Simulation summary

crystal	space group	method	remark	result
ZrSeTe	P21/m, No. 11	HSE06+D3(BJ)	doubtful	calculated smallest direct gap 0.539 eV
Cu2In2Te3S	C2	r2SCAN meta-GGA	-	calculated smallest direct gap 0.406 eV
Nb4Ta3Mo2	P-3m1, No. 164	DFT (PBEsol)	-	volume per atom 17.0 Å³/atom
Os4Pd5	I4/mmm, No. 139	PET-OMat-S (machine-learned potential)	-	elastic modulus C44 150.2 GPa; Poisson's ratio ν_H in the Hill approximation 0.295; longitudinal wave speed c_L in a polycrystal 4.844 km s⁻¹; polycrystalline shear wave velocity 2.613 km s⁻¹; Debye temperature Θ_D from the average sound velocity 353.0 K